cubic magnesia (MgO) (space group Fm-3m, No. 225), substitutional carbon on the oxygen site, overall spin moment 3 μB when the defect charge is +1, 2 μB when it is 0 / DD-r2SCAN (remark: such values missed their lab check) / PL band width W(0 K) for hole capture by the 0 state: 0.69 eV
zinc-blende Si0.5Ge0.5 (space group F-43m, No. 216), substitutional silver on the silicon site, ordered-alloy cell, N↑ − N↓ equivalent to 2 μB with defect charge -1 and 1 μB with defect charge -2 / HISS (remark: the spin is unsure; such values missed their lab check) / emission linewidth at 0 K for electron capture by the -1 charge state: 0.10 eV / PL band width W(0 K) for hole capture by the -2 state: 0.10 eV
zinc-blende ZnS (space group F-43m, No. 216), substitutional scandium on the zinc site, overall spin moment 0 μB when the defect charge is +1, 1 μB when it is 0 / DD-r2SCAN (remark: such values missed their lab check) / emission linewidth at 0 K for electron capture by the +1 charge state: 0.25 eV / PL band width W(0 K) for hole capture by the 0 state: 0.26 eV
4H-carborundum, substitutional aluminum on the carbon site, at the k site of C, total magnetic moment 2 μ_B for q = +3 and 1 μ_B for q = +2 / HISS (remark: the spin is unsure; the same atoms are lower as another defect; such values missed their lab check) / emission linewidth at 0 K for electron capture by the +3 charge state: 0.40 eV
rutile (titania), substitutional osmium on the titanium site, overall spin moment 3 μB when the defect charge is +1, 2 μB when it is 0 / HSE06 (remark: depends on the cell's size; the host also self-traps holes; such values missed their lab check) / PL band width W(0 K) for hole capture by the 0 state: 0.50 eV
diamond cubic Si (space group Fd-3m), Ga on Si's site next to S on Si's site, net spin 0 μB at charge +1 and 1 μB at charge 0 / HISS (remark: such values missed their lab check) / emission linewidth at 0 K for electron capture by the +1 charge state: 0.06 eV / PL band width W(0 K) for hole capture by the 0 state: 0.08 eV
zinc-blende GaP (space group F-43m), vacancy of P, net spin 0 μB at charge +1 and 1 μB at charge 0 / DD-r2SCAN (remark: one charge is never the lowest (negative U); such values missed their lab check) / emission linewidth at 0 K for electron capture by the +1 charge state: 0.13 eV / PL band width W(0 K) for hole capture by the 0 state: 0.19 eV
beta-Ga2O3 (space group C2/m), Rh on Ga's site, on the Ga site with 6 O neighbours at a mean 2.00 Å, net spin 1 μB at charge +1 and 0 μB at charge 0 / HSE06 (remark: such values missed their lab check) / emission linewidth at 0 K for electron capture by the +1 charge state: 0.52 eV
theta-aluminium oxide, hydrogen at an interstitial site, overall spin moment 1 μB when the defect charge is 0, 0 μB when it is -1 / HSE06 (remark: one charge is never the lowest (negative U); such values missed their lab check) / PL band width W(0 K) for hole capture by the -1 state: 0.87 eV
wurtzite gallium(III) nitride (space group P6_3mc, No. 186), magnesium–cadmium defect pair (Mg_Ga–Cd_Ga), overall spin moment 1 μB when the defect charge is -1, 0 μB when it is -2 / HSE06 (remark: the pair isn't bound at some charges; such values missed their lab check) / emission linewidth at 0 K for electron capture by the -1 charge state: 0.39 eV / PL band width W(0 K) for hole capture by the -2 state: 0.33 eV
hexagonal lanthanum(III) oxide, substitutional carbon on the oxygen site, overall spin moment 1 μB when the defect charge is -1, 0 μB when it is -2 / HSE06 (remark: the host also self-traps holes; such values missed their lab check) / PL band width W(0 K) for hole capture by the -2 state: 0.41 eV
monoclinic HfO2 (space group P21/c), vacancy of O next to a vacancy of O, on the O site with 4 Hf neighbours at a mean 2.20 Å and the O site with 4 Hf neighbours at a mean 2.20 Å, net spin 1 μB at charge -1 and 0 μB at charge -2 / DD-r2SCAN (remark: the spin is unsure; a lower electronic state was found; the host also self-traps holes; such values missed their lab check) / PL band width W(0 K) for hole capture by the -2 state: 0.44 eV
w-aluminium nitride, vacancy–vacancy defect pair (Va_N–Va_Al), overall spin moment 0 μB when the defect charge is +2, 1 μB when it is +1 / DD-r2SCAN (remark: the spin is unsure; may be a broken-symmetry spin state; such values missed their lab check) / emission linewidth at 0 K for electron capture by the +2 charge state: 0.54 eV
ZB gallium(III) arsenide, substitutional tantalum on the gallium site, overall spin moment 1 μB when the defect charge is +1, 2 μB when it is 0 / DD-r2SCAN (remark: such values missed their lab check) / emission linewidth at 0 K for electron capture by the +1 charge state: 0.11 eV / PL band width W(0 K) for hole capture by the 0 state: 0.11 eV
cubic yttrium(III) oxide, substitutional vanadium on the yttrium site, 6-fold O-coordinated Y site, mean distance 2.28 Å, total magnetic moment 1 μB for q = +1 and 2 μB for q = 0 / HISS (remark: such values missed their lab check) / emission linewidth at 0 K for electron capture by the +1 charge state: 0.69 eV
rhombohedral LaAlO3 (space group R-3c), Mn on Al's site, net spin 3 μB at charge +1 and 4 μB at charge 0 / HSE06 (remark: such values missed their lab check) / emission linewidth at 0 K for electron capture by the +1 charge state: 0.59 eV / PL band width W(0 K) for hole capture by the 0 state: 0.54 eV
cubic gallium(III) antimonide, substitutional vanadium on the gallium site, overall spin moment 2 μB when the defect charge is 0, 3 μB when it is -1 / DD-r2SCAN (remark: such values missed their lab check) / PL band width W(0 K) for hole capture by the -1 state: 0.08 eV
zinc-blende ZnSe (space group F-43m), Cu on Zn's site, net spin 1 μB at charge 0 and 0 μB at charge -1 / DD-r2SCAN (remark: such values missed their lab check) / emission linewidth at 0 K for electron capture by the 0 charge state: 0.15 eV / PL band width W(0 K) for hole capture by the -1 state: 0.14 eV
ordered Hf0.5Zr0.5O2 (space group Pc, No. 7), hydrogen–fluorine defect pair (H_i–F_O), at an O site coordinated by 1 Hf and 2 Zr (mean distance 2.11 Å), magnetic moment 0 μB in charge state 0 and 1 μB in charge state -1 / DD-r2SCAN (remark: one charge is never the lowest (negative U); the host also self-traps holes; such values missed their lab check) / PL band width W(0 K) for hole capture by the -1 state: 0.46 eV
CuAu-I ordered InGaAs2 (space group P-4m2), Pd on Ga's site, net spin 1 μB at charge 0 and 0 μB at charge -1 / DD-r2SCAN (remark: such values missed their lab check) / PL band width W(0 K) for hole capture by the -1 state: 0.09 eV
cubic aluminium arsenide, aluminum antisite on the arsenic site, overall spin moment 3 μB when the defect charge is +1, 2 μB when it is 0 / r2SCAN (remark: such values missed their lab check) / emission linewidth at 0 K for electron capture by the +1 charge state: 0.17 eV / PL band width W(0 K) for hole capture by the 0 state: 0.17 eV
α-quartz silicon dioxide, magnesium–fluorine defect pair (Mg_Si–F_O), overall spin moment 1 μB when the defect charge is 0, 0 μB when it is -1 / DD-r2SCAN (remark: such values missed their lab check) / emission linewidth at 0 K for electron capture by the 0 charge state: 0.73 eV / PL band width W(0 K) for hole capture by the -1 state: 0.71 eV
CaF2 (space group Fm-3m), La on Ca's site, net spin 0 μB at charge -1 and 1 μB at charge -2 / HSE06 (remark: a lower electronic state was found; such values missed their lab check) / PL band width W(0 K) for hole capture by the -2 state: 0.56 eV
rutile GeO2 (space group P42/mnm), Mo on Ge's site, net spin 2 μB at charge 0 and 3 μB at charge -1 / HISS (remark: such values missed their lab check) / PL band width W(0 K) for hole capture by the -1 state: 0.66 eV